Computed values

Compound & Symmetry & System & Functional & Change in cell volume induced by one extra sodium atom [Å³] & Change in total magnetic moment of the cell on adding one Na atom [μ_B] \\
\hline
Ca1 F6 Si1 & Fm-3m, no. 225 & Naᵢ center & r²SCAN & -31.6 & 0.00 \\